Computed values

manganese iron cobalt arsenide MnFeCo2As2 in Pmc2_1, orthorhombic
functional: rMS-RPBEl
density of states within about 0.4 eV of the Fermi level: 0.567 states/eV per atom
spin polarisation near the Fermi level: -3.98 %
largest spin moment on one atom: 3.601 μB

Mn2B (dimanganese boride) in I4/mcm, tetragonal
functional: PBEsol+U
density of states within about 0.4 eV of the Fermi level: 0.987 states/eV per atom

scandium cobalt aluminum germanide Sc2CoAl4Ge2 in I4/mmm, tetragonal, In at the Ge position, 1 of 8 replaced
functional: DFT-LDA
density of states within about 0.4 eV of the Fermi level: 0.323 states/eV per atom

Ti2CSn in C2/m, monoclinic
functional: SCAN
density of states within about 0.4 eV of the Fermi level: 0.603 states/eV per atom

LaAc in P4/mmm
functional: LAK
density of states within about 0.4 eV of the Fermi level: 1.524 states/eV per atom

Ti2As in Pnma
functional: mBEEF
density of states within about 0.4 eV of the Fermi level: 0.777 states/eV per atom

ZrV6Sn4 intermetallic in C2/m, monoclinic, neutral antisite vanadium on the Sn sublattice (10-fold site), 33-atom host supercell
functional: SCAN+rVV10
density of states within about 0.4 eV of the Fermi level: 0.674 states/eV per atom

ordered AuIn0.5Al1.5 in P-4m2, tetragonal
functional: rev-vdW-DF2
density of states within about 0.4 eV of the Fermi level: 0.287 states/eV per atom

YRhPt intermetallic in Imma, orthorhombic
functional: AM05
density of states within about 0.4 eV of the Fermi level: 0.762 states/eV per atom

Ti5Ru6Al intermetallic in Immm, orthorhombic, neutral antisite Ti on the Ru sublattice (next to 2 Al and 6 Ti), 24-atom host supercell
functional: optB88-vdW
density of states within about 0.4 eV of the Fermi level: 0.553 states/eV per atom

Ti6Ni7Al16 intermetallic in Fm-3m, cubic, neutral antisite Ni on the Ti sublattice, 29-atom host supercell
functional: v2-sregTM
density of states within about 0.4 eV of the Fermi level: 0.503 states/eV per atom

Ru2IrSi3 in P4/mmm, neutral Ru vacancy, 24-atom cell
functional: optB88-vdW
density of states within about 0.4 eV of the Fermi level: 0.400 states/eV per atom

RuRh3Co2Al6 intermetallic in P4/mmm, tetragonal, neutral Rh vacancy defect (next to 8 Al, 2 Co and 4 Rh), 48-atom host supercell
functional: r2SCAN meta-GGA
density of states within about 0.4 eV of the Fermi level: 0.319 states/eV per atom
spin polarisation near the Fermi level: 16.62 %
net spin moment of the cell: 3.213 μB
largest spin moment on one atom: 0.648 μB

TiAuIn intermetallic in Cmcm, orthorhombic
functional: r²SCAN+D3(BJ)+SOC
remark: doubtful: the average over energy may be far from the value at the Fermi level itself, and can even change the other way
density of states within about 0.4 eV of the Fermi level: 0.811 states/eV per atom

LaPd4Zn in Cmmm
functional: DFT (PBEsol)
density of states within about 0.4 eV of the Fermi level: 0.396 states/eV per atom

V3Fe4Ga intermetallic in Pmmm, orthorhombic
functional: r2SCAN meta-GGA
remark: doubtful
density of states within about 0.4 eV of the Fermi level: 0.876 states/eV per atom
spin polarisation near the Fermi level: -2.49 %
shear modulus (Hill average): 77.99 GPa
Young's modulus (Hill average): 193.8 GPa
largest spin moment on one atom: 2.508 μB
Poisson's ratio (Hill average): 0.242